First-principles data

Task: estimate the DFT-HSE06 result for RbPtTl3Pb in Pmm2.
Answer: calculated band gap 0.00 eV

Q: What does DFT-r2SCAN give for rhombohedral Co3MnY2 in R-3m, no. 166?
A: The calculated band gap is 0.00 eV.

Task: estimate the DFT-r2SCAN result for monoclinic Cs3PO3Se in P2_1/m, no. 11.
Answer: calculated minimum vertical gap between the valence and conduction bands 3.99 eV

Task: estimate the r²SCAN+U result for KLuTi2O6 in R3.
Answer: density 5.45 g/cm^3 and energy relative to competing phases 54 meV/atom

Task: estimate the r²SCAN+U result for hexagonal MnRbBr3 in P6_3/mmc, no. 194.
Answer: magnetic moment per atom 0.00 μ_B/atom

Task: estimate the DFT-r2SCAN result for hexagonal WScB4 in P6/mmm, no. 191.
Answer: shear elastic modulus 223 GPa and E-modulus 521 GPa

Q: What does DFT-r2SCAN give for orthorhombic CaGe in Cmcm, no. 63?
A: The E_form is -0.76 eV atom⁻¹.

Task: estimate the DFT-r2SCAN result for MgGe(BO3)2 in R-3.
Answer: density 4.10 g/cm^3, energy relative to competing phases -3 meV/atom and E_coh 5.98 eV atom⁻¹

Task: estimate the DFT-PBE result for Ta6OsSi2 in C2/c.
Answer: magnetic moment per atom 0.00 μ_B/atom

Task: estimate the r²SCAN+rVV10 result for cubic Sn3PbTe4 in Pm-3m, no. 221.
Answer: magnetic moment per atom 0.00 μ_B/atom

Task: estimate the DFT-r2SCAN result for cubic PdNi2O4 in Fd-3m, no. 227.
Answer: cell volume per atom 10.4 A^3/atom

Task: estimate the DFT-r2SCAN result for orthorhombic TaBiO4 in Cmc2_1, no. 36.
Answer: electronic part of the relative permittivity at the r²SCAN level 5.41